Computed values

r2SCAN meta-GGA predicts that Mo3Si4(001) (I4/mmm) (slab: large) has an adsorption energy of O by r2SCAN of -0.46 eV. r2SCAN meta-GGA predicts that Mg3Rh2Hg(001) (P4/mmm) has an adsorption energy of O by r2SCAN of -0.67 eV, an adsorption energy of CO by r2SCAN of -1.36 eV and an adsorption energy of O less that of CO by r2SCAN of 0.689 eV. r2SCAN meta-GGA gives D03-ordered triiron aluminide(110) an adsorption energy of O by r2SCAN of -1.18 eV, an adsorption energy of N by r2SCAN of -1.03 eV and an adsorption energy of N less that of O by r2SCAN of 0.146 eV. r2SCAN meta-GGA predicts that the (001) surface of Mn5GeB2 (I4/mcm) has an adsorption energy of O by r2SCAN of -1.079 eV. r2SCAN meta-GGA gives fcc cobalt metal(111) (slab: large) an adsorption energy of O by r2SCAN of -0.302 eV. r2SCAN meta-GGA gives a (110) slab of gupeiite (triiron silicide) an adsorption energy of O by r2SCAN of -0.98 eV. r2SCAN meta-GGA predicts that KAuHg3(110) (Cmcm) has an adsorption energy of O by r2SCAN of 1.925 eV, an adsorption energy of OOH by r2SCAN of 3.65 eV and an adsorption energy of O less that of OOH by r2SCAN of -1.72 eV. r2SCAN meta-GGA gives Mn2FeAl3(103) (P4/mmm) an adsorption energy of O by r2SCAN of -1.275 eV.